DFT results

When InCuBaS3 (No. 63) is calculated with DFT-r2SCAN, the Ba 5p orbital occupancy per atom is 6.0, the VBM-referenced center of mass of the occupied Ba 5p partial DOS is -13.02 eV, the Cu 3d orbital occupancy per atom is 9.8, the VBM-referenced center of mass of the occupied Cu 3d partial DOS is -1.47 eV, the In 5s orbital occupancy per atom is 0.9 and the VBM-referenced center of mass of the occupied In 5s partial DOS is -6.76 eV.